Calculated properties

formula  system  method  remark  result
Mo(110)/bcc-Ta(110) (coincidence interface, interfacial solute: Pd)  1 solute per 0.63 nm², 9:8 surface unit cell match, twist angle 19.5°, Ta strain 1.1% and 1.1%  DFT-r2SCAN  not checked against measurements; an idealized interface, with no sites tried inside the Ta; an atom of the conductor has entered the other material  segregation energy from a substitutional site in bulk Mo (negative if bound) (most stable site) -1.14 eV
Ag-doped Σ11 (113)[1-10] symmetric tilt grain boundary in bcc Mo  solute coverage of one atom per 0.99 nm²  DFT-r2SCAN  this method missed its lab check  segregation energy from a substitutional site in bulk Mo (negative if bound) (most stable site) -1.43 eV
germanium segregated at the Mo(001)∥TiN(001) coincidence interface  substitutional on Mo (3.1 Å from the interface plane, one solute per 0.79 nm²), 8:9 commensurate cells, misorientation 45°, TiN strains -0.7% and -0.7%  DFT-r2SCAN  not checked against measurements; an idealized interface, with no sites tried inside the TiN  segregation energy from a substitutional site in bulk Mo (negative if bound) -0.22 eV